Computed values

- Al₆CuRh (P6̄m2): LAK (remark: doubtful: it includes the strain energy of another functional's geometry) energy of formation -0.27 eV/atom